1. AlO4P (space group I-4), (100) slab, 5.1 Å slab: GGA-PBEsol electron affinity χ 3.05 eV
2. Ba3Sr (space group Fm-3m), (110) slab, 6.8 Å slab: GGA-PBE (remark: doubtful: it includes the strain energy of another functional's geometry) γ_surf 0.32 J m-2
3. CuS2Sc (space group P3m1), (11-20) slab, 9.4 Å slab: HSE06 hybrid DFT electron affinity χ 3.44 eV
4. HfO4Ti (space group Cm), Ti-site Nb (6-fold site), dopant: Nb, 25%: GGA-PBEsol lattice constant a 12.74 angstrom, length of lattice vector b 3.902 angstrom, c-axis length 6.751 angstrom, average distance from the dopant site to its 6 nearest neighbors 2.020 angstrom, change in cell volume per atom 1.779 %
5. rhombohedral KNbO3 (space group R3m), W substituting for Nb, 1 in 7: r2SCAN meta-GGA lattice constant a 5.643 angstrom, c-axis length 6.912 angstrom, average distance from the dopant site to its 3 nearest neighbors 1.945 angstrom, change in cell volume per atom -2.334 %
6. Cu3Sn (space group P63/mmc), (0001) slab, 8.4 Å slab: BLYP (remark: doubtful: it includes the strain energy of another functional's geometry) γ_surf 0.24 J m-2
7. orthorhombic O3SnSr (space group Pnma), (100) slab, 5.8 Å slab: GGA-PBEsol (remark: doubtful: it includes the strain energy of another functional's geometry) γ_surf 1.13 J m-2
8. CuGaS2 (space group Pmn21), Ga-site Ge, dopant: Ge, 12.5%: r2SCAN meta-GGA lattice constant a 3.833 angstrom, length of lattice vector b 7.480 angstrom, c-axis length 5.332 angstrom, average distance from the dopant site to its 4 nearest neighbors 2.553 angstrom, change in cell volume per atom 1.670 %
9. MoS3SeTa (space group P3m1), neutral missing S atom (site 3 of 3), supercell size: 24 atoms, reference: pure elements: PBE+D3(BJ) E_form 3.17 eV
10. CoNi2Si6 (space group Immm): GGA-PBEsol atomic volume 12.7 Å³ per atom
11. Ru2Si2Y (space group I4/mmm), (100) slab, 4.1 Å slab: r2SCAN meta-GGA E_vac − EF 4.37 eV
12. MnBi (space group P63/mmc), (11-20) surface, 8.3 Å film: GGA-PBEsol (remark: doubtful: it includes the strain energy of another functional's geometry) γ_surf 1.02 J m-2
13. Cu2O (space group Pn-3m), (111) surface, 5.0 Å film: GGA-PBE computed lowest direct bandgap 0.805 eV [measured: bulk Cu2O (Pn-3m): band gap = 2.17 eV (0 K, direct)]
14. Al5N6Sc (space group C2/m), (010) slab, 13.2 Å slab: vdW-DF-cx VBM depth below vacuum 4.79 eV
15. BiClSe (space group Pnma), (010) slab, 6.2 Å slab: DFT-LDA (remark: doubtful: it includes the strain energy of another functional's geometry) γ_surf 0.45 J m-2
16. MoReS3Se (space group Pm): PET-MAD-S 1.6 (machine-learned potential) (remark: doubtful: it includes the strain energy of another functional's geometry) enthalpy of formation -0.63 eV per atom
17. Zr3Ru3V2Si (space group P-6): PET-MAD-S 1.6 (machine-learned potential) (remark: doubtful: the cell and its end members may not have kept one structure) alloy formation enthalpy from the P-62m parent compounds ZrRuSi and ZrRuV 11.96 meV per atom
18. Ga2TeSe, neutral Se-on-Ga antisite (next to 1 Ga and 3 Te) in a sheet, 64-atom cell, from the pure elements: r2SCAN meta-GGA (remark: doubtful: it includes the strain energy of another functional's geometry) E_form 2.59 eV
19. InN5Sc4 (space group Immm): r2SCAN meta-GGA atomic volume 11.7 Å³ per atom
20. C2HfZr (space group P4/mmm), neutral missing Zr atom, 32-atom supercell: GGA-PBE D(E) averaged from about 0.4 eV below to about 0.4 eV above EF 0.257 states/eV per atom
21. fluorite-type CoSi2 (space group Fm-3m), (111) slab, 12.2 Å slab: GGA-PBE D(E) averaged from about 0.2 eV below to about 0.2 eV above EF 0.512 states/eV per atom
22. As6Ga5In (space group Cm), (010) slab, 6.1 Å slab: PBE0@PBE VBM depth below vacuum 5.71 eV
23. BaSr3Si4N8 (space group Cm): HSE06@PBE computed band gap 4.00 eV
24. Al6As3NP2 (space group P31m), Al-site Er (site 1 of 3), site fraction 1/18: r2SCAN meta-GGA substitutional energy -0.88 eV
25. MgO2Zn (space group P3m1), neutral missing Zn atom, 36-atom supercell: r2SCAN meta-GGA total spin magnetic moment of the cell 2 Bohr magnetons, maximum site-projected spin moment 0.301 Bohr magnetons
26. AlMo6Pt (space group Pm-3): PET-OMat-S (machine-learned potential) enthalpy of formation -0.20 eV per atom
27. BCGaPbY6 (space group P4mm): PET-OMAD-S (machine-learned potential) bulk modulus K 71 GPa
28. CrSb2Ti (space group P-3m1): r2SCAN meta-GGA (remark: doubtful) computed band gap 0.00 eV
29. TaNbC2 (space group R-3m), neutral N interstitial, 28-atom cell: GGA-PBEsol D(E) averaged from about 0.4 eV below to about 0.4 eV above EF 0.311 states/eV per atom
30. Pt2Th (space group Fd-3m): r2SCAN meta-GGA lattice constant a 7.800 angstrom
31. L12 Ag3In: r2SCAN meta-GGA (remark: doubtful: the k-mesh, or the interpolation on it, may be too coarse) D(E) averaged from about 0.4 eV below to about 0.4 eV above EF 0.326 states/eV per atom
32. CeOS (space group P3m1), neutral S vacancy (site 3 of 3), 36-atom cell: PBE0 (remark: doubtful) computed largest energy gap near the Fermi level 1.097 eV